| Crystal | Space group | System | Functional | Highest Gamma-point phonon wavenumber of the calculated cell [cm-1] | Maximum site-projected spin moment [μB] | E_strain [meV atom⁻¹] | Mean in-plane normal stress in the tension-positive convention [GPa] |
|---|---|---|---|---|---|---|---|
| TaIrCoAl | R3m | -1% biaxial strain in the (110) plane | r²SCAN | 323.5 | 1.647 | 3.917 | -4.474 |